First-principles data

Crystal  Case  Theory  Remark  Log10 of the rate constant in cm³ molecule⁻¹ s⁻¹ (100 °C, high-pressure limit)  Log10 of the rate constant in cm³ molecule⁻¹ s⁻¹ (200 °C, high-pressure limit)  Log10 of the rate constant in cm³ molecule⁻¹ s⁻¹ (300 °C, high-pressure limit)  Log10 of the rate constant in cm³ molecule⁻¹ s⁻¹ (400 °C, high-pressure limit)
protonolysis reaction Zn(C2H5)2 + (CH3)3CNH2 → Zn((CH3)3CNH)(C2H5) + C2H6 in the gas phase  -  transition-state theory with Eckart tunneling on ωB97M-V//ωB97X-D3(BJ)  this method missed its lab check on rates  -27.4  -25.0  -23.4  -22.2
homogeneous gas-phase protolytic reaction between B(CH3)3 and CH3CH2OH producing B(CH3)2(OCH2CH3) and CH4  -  transition-state theory with Eckart tunneling on PBE0-D3(BJ)//ωB97X-D3(BJ)  the same calculation in ωB97M-V missed its lab check on rates  -24.8  -22.8  -21.4  -20.4
homogeneous gas-phase protolytic reaction between SnCl2F2 and HF producing SnClF3 and HCl  -  transition-state theory with Eckart tunneling on ωB97M-V//ωB97X-D3(BJ)  this method missed its lab check on rates  -20.5  -19.0  -17.9  -17.1
homogeneous gas-phase protolytic reaction between WH2(CH3)4 and H2 producing WH3(CH3)3 and CH4  -  transition-state theory with Eckart tunneling on ωB97M-V//ωB97X-D3(BJ)  this method missed its lab check on rates  -20.1  -18.5  -17.5  -16.7
homogeneous gas-phase protolytic reaction between NbF2I3 and HI producing NbFI4 and HF  -  transition-state theory with Eckart tunneling on ωB97M-V//ωB97X-D3(BJ)  this method missed its lab check on rates  -22.6  -20.7  -19.5  -18.5
the gas-phase ligand exchange SnCl2 + BBr3 → SnBrCl + BBr2Cl  -  transition-state theory with Eckart tunneling on ωB97M-V//ωB97X-D3(BJ)  not checked against measurements; overstated, as the saddle lies below the reactants  -13.1  -13.5  -13.8  -14.0
homogeneous gas-phase protolytic reaction between SiF4 and CH3CH(CH3)OH producing SiF3OCH(CH3)2 and HF  -  transition-state theory with Eckart tunneling on r2SCAN-D4//ωB97X-D3(BJ)  the same calculation in ωB97M-V missed its lab check on rates  -23.0  -21.3  -20.1  -19.3
the gas-phase reaction Si(CH3)2(N(CH3)2)2 + Si(NH2)(OSiH3)3 → Si(CH3)2(NH2)(N(CH3)2) + Si(OSiH3)3(N(CH3)2)  second reactant: a molecular model of an amino group on oxide; surface modeled: silicon oxynitride  transition-state theory with Eckart tunneling on ωB97M-V//ωB97X-D3(BJ)  not checked against measurements; part of the path wasn't followed, so the barrier may be higher  -33.7  -30.8  -28.8  -27.4
the gas-phase ligand exchange SnCl2 + Al(C2H5)3 → Sn(C2H5)Cl + Al(C2H5)2Cl  -  transition-state theory with Eckart tunneling on PBE0-D3(BJ)//ωB97X-D3(BJ)  not checked against measurements; in ωB97M-V at 300 °C it's limited by collisions, so only an upper bound; overstated, as the saddle lies below the reactants  -9.6  -9.6  -9.9  -10.6
ligand-exchange pathway from InF3 + SiH2Cl2 to InHF2 + SiHCl2F in the gas phase  -  transition-state theory with Eckart tunneling on ωB97M-V//ωB97X-D3(BJ)  not checked against measurements; overstated, as the saddle lies below the reactants  -13.3  -13.5  -13.7  -13.8
homogeneous gas-phase protolytic reaction between SnCl2I2 and HI producing SnClI3 and HCl  -  transition-state theory with Eckart tunneling on CCSD(T)//ωB97X-D3(BJ)  the same calculation in ωB97M-V missed its lab check on rates; its basis overbinds saddles with such heavy atoms, so the barrier is probably too low  -24.6  -22.3  -20.8  -19.7
reaction of MoOF4 with SiH2Cl2 to form MoO(SiHCl2)F3 and HF in the gas phase  -  transition-state theory with Eckart tunneling on CCSD(T)//ωB97X-D3(BJ) (ωB97X-V for some structures)  not checked against measurements; its basis overbinds saddles with such heavy atoms, so the barrier is probably too low  -40.9  -35.3  -31.6  -29.0